Calculated properties

AlInGa2O6 in P-3m1, biaxially strained by +1.5% in the (10-10) plane
functional: GW (G0W0 from PBE)
calculated E_g: 3.4 eV